{"compound": "orthorhombic Al2NP", "space_group": "Pmn2_1, orthorhombic", "system": "under biaxial strain of +3% in the (001) plane", "method": "r2SCAN0", "calculated smallest direct gap [eV]": 1.926}
{"compound": "orthorhombic In5GaP5As", "space_group": "Pmm2, orthorhombic", "method": "DFT (PBEsol)", "remark": "without LO-TO splitting", "highest zone-center phonon [cm-1]": 336}